Computed values

PtZn5 [Cmmm, No. 65] by DFT (r2SCAN) → worst-axis ρ0λ 10.8 ×10⁻¹⁶ Ω m²
EuO6PdTe [P312, No. 149] by DFT (r2SCAN) → worst-axis ρ0λ 126 ×10⁻¹⁶ Ω m², degree of spin polarization of the current 100 %
Y2CoGe3 [Cm] by DFT (r2SCAN) → worst-axis ρ0λ 33.5 ×10⁻¹⁶ Ω m²
IrLa2Mg4Pt [Amm2, No. 38] by DFT (r2SCAN) → worst-axis ρ0λ 38.8 ×10⁻¹⁶ Ω m²